## BIn₂LaO₆ (R32, #155)
TPSS results
computed lowest direct band-gap energy E_dir: 1.316 eV

## Br₂CsGeI (Amm2, #38)
GW (G0W0@PBE) results
computed lowest direct band-gap energy E_dir: 1.633 eV